formula; case; functional; remark; result
clean (0001) surface of ruthenium; "reaction Ru(PhEt)(Et-chd) → Ru(PhEt)* + Et-chd* (Ru(PhEt)(Et-chd) = (1-ethyl-1,4-cyclohexadiene)(ethylbenzene)ruthenium) at a full inhibitor layer of bis(dimethylamino)dimethylsilane (bound by SiMe2(NMe2)2 → SiC6H17N2* + ½ H2; 1.9 per nm²), less one molecule per cell,, 1.57 nm² cell"; rev-vdW-DF2//r²SCAN+rVV10; "not checked against measurements; its electronic state is in doubt"; reaction energy with the products still adsorbed, referenced to the separated reactants -1.33 eV
dissociation of adsorbed Al(CH₃)I₂ into adsorbed Al(CH₃)I and I on Mo(111); -; optB88-vdW//rev-vdW-DF2; this method puts whole depositions too far uphill; ΔEr (each adsorbed species calculated separately) -0.54 eV
amorphous SiO₂ with 4.1 OH/nm²; reaction O-H* + SiHCl3 → O-SiHCl2* + HCl, 1.45 nm² cell; ωB97M-V//r²SCAN+rVV10 with a CCSD(T) cluster correction; "not checked against measurements; one patch of a glass that a learned potential made; the reference surface relaxed to a lower form; the slab has a lower form"; "reaction energy with the products still adsorbed, referenced to the separated reactants -0.74 eV; reaction energy from the separated reactants to the separated products -0.39 eV; by-product desorption energy 0.35 eV"
Si(100)-(2×1), with one F on each dimer atom; "etch step (*Si)CF3 → *SiF + CF2(g) (CF2 leaving; once the site has reacted with 2 F2; C in place of the reacting Si atom), 1.18 nm² cell"; r²SCAN+rVV10; "not checked against measurements; may include the relief of strain in an etched pit; other bonds change too"; reaction energy (to the adsorbed products, before desorption) 0.99 eV